Calculated properties

Bi₂CuU(100) surface in P4/nmm, #129, 6.8 Å film | HISS (remark: not the ground state) | net magnetization: 0.69 μB per atom